Computed values

LAK ΔSCF on r²SCAN geometries run on amorphous InGaZnO4, Ga atom (neighbours O at 1.80, 1.85 and 1.90 Å; H at 1.60 Å; nearest metal In at 2.95 Å; 1.6 Å from the defect) at an O vacancy holding one H (charge -1; as H on metal; the missing O was bonded to 2 In and 1 Ga; nearest metals Ga at 2.1 Å, Ga at 2.3 Å, In at 2.6 Å, In at 2.8 Å and In at 3.5 Å) (remark: not checked against measurements; a learned potential made the glass; it may ionize in a larger cell; metals trap two of the electrons, and in HSE06 such forms are almost never as stable as charge +1; without the cell's charged background, about 0.2 eV higher per unit of positive charge) finished: ΔBE(Ga 2p) relative to the Ga mean in the defect-free film = -0.21 eV